Computed values

According to r2SCAN + transition-state theory, H_i defect in amorphous In-W oxide, cation ratio In:W = 5:1 (simulation cell of 165 atoms, sample ID 6) (remark: a learned potential made the glass; not checked against measurements) has a ratio of the proton's diffusivity to the deuteron's (at 100 °C) of 4.0, a ratio of the proton's diffusivity to the deuteron's (at 200 °C) of 2.8, a ratio of the proton's diffusivity to the deuteron's (at 300 °C) of 2.2 and a ratio of the proton's diffusivity to the deuteron's (at 400 °C) of 1.9.